Crystal; Space group; System; Functional; Remark; Result
AuCu4; No. 12; neutral antisite Au on the Cu sublattice (AuCu), 30-atom cell; GGA-PBEsol; doubtful: it relaxed to a cell whose proportions differ from the given one's by over 8%; density of electronic states g(E) within roughly 0.4 eV on either side of the Fermi level 0.288 states/eV per atom
HfNb2CN2(110); No. 107; 6.7 Å film; GGA-PBEsol; -; work function φ 3.03 eV
Sn6GeSi5; P3m1; neutral Sn vacancy (site 4 of 6), 36-atom cell; GGA-PBEsol; doubtful; "total magnetic moment per cell 0.190 Bohr magnetons; maximum site-projected spin moment 0.019 Bohr magnetons"
Ga8Te2Se5S; No. 1; As-for-Te substitution (AsTe) (site 2 of 2), 1 in 4; rVV10; -; computed highest occupied to lowest unoccupied eigenvalue gap 0.000 eV
InGa2Al2As5; No. 8; -; r²SCAN; -; "avg. distance from In to its 6 NNs 2.809 Å; avg. distance from Ga to its 6 NNs 2.693 Å"
LaTaN2O; No. 42; C-for-N substitution (CN) (4-fold site), 1 in 12; SOGGA; doubtful: it includes the strain energy of another functional's geometry; energy of substitution 3.87 eV
BaCaNi4Ge2; P-6m2; (11-20) surface, 8.1 Å film; HSE12s; doubtful; density of electronic states g(E) within roughly 0.2 eV on either side of the Fermi level 0.516 states/eV per atom
Ba2UMnS4O2; No. 139; -; HSE06; -; maximum site-projected spin moment 4.430 Bohr magnetons
MnFe7; No. 65; -; MEAM (force field); -; "VRH shear modulus G 81.42 GPa; Young's modulus E in the Hill approximation 210.5 GPa; ν_H 0.292; isotropic aggregate V_P 5.947 km/s; aggregate shear-wave velocity V_S 3.222 km/s; Debye temperature (elastic) 470.2 K"
caesium tetraiodoferrate(III); No. 1; -; WC; -; "total magnetic moment per cell 20 Bohr magnetons; maximum site-projected spin moment 3.668 Bohr magnetons"
cesium nonachlorodibismuthate(0001); No. 150; 9.4 Å film; PBEsol+D3; doubtful: it includes the strain energy of another functional's geometry; E_surf 0.15 J/m²
MgNiSn2; No. 65; Fe-for-Ni substitution (FeNi), 1 in 9; r²SCAN; -; energy of substitution 1.01 eV
Hf4C3N; No. 123; -; PET-MAD-S 1.6 (machine-learned potential); without LO-TO splitting; highest optical phonon frequency at Γ 600 1/cm
Li2InAlSe4; No. 121; Ge-for-In substitution (GeIn), 1 in 4; HSE06; doubtful: it includes the strain energy of another functional's geometry; energy of substitution 1.85 eV
ScTiAg4(110); No. 123; 9.7 Å film; r²SCAN; -; E_surf 1.20 J/m²
Ba2GaSnAs(010); No. 11; 9.2 Å film; r²SCAN; -; E_surf 0.70 J/m²